Calculated properties

Calculations on Ga2CuRh4Cr (space group P4/mmm) with PET-OMat-S (machine-learned potential) yield a bulk modulus B of 193 GPa.